Y7InO12 (space group Pm) | r2SCAN (remark: doubtful: the cell and its end members may not have kept one structure) | formation energy referenced to the P21/m phases of Y$_2$O$_3$ and In$_2$O$_3$: 14.07 meV/atom